When ThIrAl (P-62m) (on the lattice of ThIrGa) is calculated with DFT (PBEsol), the electronic DOS in a window of about ±0.2 eV centered on the Fermi energy is 0.618 states/eV per atom.